Compound & Symmetry & System & experiment & Theory & Remark & Result \\
\hline
monoclinic SrV2O6 & C2/m & +0.8% isotropic strain within the (010) plane & - & DFT (r2SCAN) & - & static permittivity 20.3 \\
cubic Cs2NaIrCl6 & Fm-3m & uniaxial strain ε = +1.6% along [110] & - & r²SCAN+D3(BJ) & without LO-TO splitting & top optical phonon 333 cm-1 \\
trigonal Sn3SSe2Te3 & P3m1 & - & - & mBEEF & doubtful: it includes the strain energy of another functional's geometry & energy of formation -0.07 eV/atom \\
MoIr3 & P63/mmc & - & - & DFT (PBEsol) & - & phonon-limited resistivity at 300 K 13.6 μΩ cm \\
tetragonal CaGeN & P4/nmm & - & - & hybrid DFT (HSE06) & - & calculated band gap 0.00 eV \\
hcp Al & - & - & Al (Fm-3m): band gap = 0 eV (a metal, no gap) & HISS & - & calculated band gap 0.00 eV \\
GeTa2C2Sn & I-4m2 & - & - & DFT (LDA) & without LO-TO splitting & top optical phonon 670 cm-1 \\
cubic RuAl3 & Pm-3n & - & - & hybrid DFT (HSE06) & - & density of states within about 0.2 eV of the Fermi level 0.303 states/eV per atom \\
tetragonal TiCoPdGa & I-4m2 & under 4 GPa & - & DFT (r2SCAN) & without LO-TO splitting & top optical phonon 291 cm-1 \\
monoclinic ordered Al0.75Ga0.25P0.5Sb0.5 & C2 & - & - & DFT (r2SCAN) & - & energy of formation -0.44 eV/atom \\
tetragonal LaAu4Ag2 & I4/mmm & - & - & DFT (r2SCAN) & - & volume 20.2 Å³/atom \\
tetragonal SrMgZnGa2 & I-4m2 & under 1 GPa & - & hybrid DFT (HSE06) & - & lowest optical phonon at the zone centre (negative if imaginary) 94.69 cm⁻¹ \\